Computed values

At the SevenNet-l3i5 (machine-learned potential) level, ZrTi2O (space group Imma) (remark: doubtful: the cells may differ in a second way, such as a distortion that only some of them made, so their differences needn't come from the stated change) shows a bulk elastic modulus of 104 GPa.

According to MACE-MPA-0 (machine-learned potential), TiNb2GaC3 (space group R3m) has an E_form of -0.09 eV per atom.